DFT results

We ran TPSS on Cd₃HgSSeTe₂ [Cm] (remark: doubtful: it includes the strain energy of another functional's geometry) and found that its excess enthalpy over a mechanical mixture of P-42m Cd₄SSeTe₂ and P-42m Hg₄SSeTe₂ is 1.923 meV per atom.